DFT-r2SCAN gives the (110) facet of AlCuTeSe [Cc] (Se termination above Al, Se and Al and, on the other side, Cu termination above Te) a mean surface energy of 0.44 J/m² and a mean tensile surface stress averaged over directions of 0.0 N/m. r²SCAN with HSE06 band edges gives Fe replacing Ta (Fe_{Ta}) in anosovite-type Ta3N5 (crystallographic site 8f, atomic coordinates (0, 0.13, 0.56)) (remark: further charges may be stable) a transition level above valence band (-2/-3) of 2.23 eV and a transition level below conduction band (-2/-3) of 0.01 eV.